Computed values

Compound, Space group, Case, Functional, Remark, Average DOS within approximately ±0.2 eV of the Fermi level [states/eV per atom], Spin polarisation in the vicinity of the Fermi level [%], Maximum spin magnetic moment on a single atom [Bohr magnetons]
LiMnAs, P4/nmm, "(100) slab, thickness t = 3.8 Å", r2SCAN, not the ground state, 0.430, 44.42, 3.481